DFT results

Compound, Space group, Case, Theory, Remark, Result
zinc-blende GaAs, F-43m, Fe on Ga's site, r²SCAN, -, "nearest-neighbour distance dNN of Fe (neighbour: As), charge 0 2.42 Å; off-center distance of the Fe dopant, charge state 0 0.05 Å; nearest-neighbour distance dNN of Fe (neighbour: As), charge -1 2.41 Å; off-center distance of the Fe dopant, charge state -1 0.06 Å"
zinc-blende AlAs, F-43m, interstitial Fe, DD-RSH-CAM, this charge state isn't settled, "nearest-neighbour distance dNN of Fe (neighbour: As), charge +2 2.49 Å; nearest-neighbour distance dNN of Fe (neighbour: Al), charge +1 2.56 Å; nearest-neighbour distance dNN of Fe (neighbour: Al), charge 0 2.54 Å"
CuAu-ordered GaAlAs2, "P-4m2, no. 115", "Fe_Ga center, an ordered alloy", r²SCAN, -, "nearest-neighbour distance dNN of Fe (neighbour: As), charge 0 2.43 Å; off-center distance of the Fe dopant, charge state 0 0.02 Å; nearest-neighbour distance dNN of Fe (neighbour: As), charge -1 2.43 Å; off-center distance of the Fe dopant, charge state -1 0.01 Å"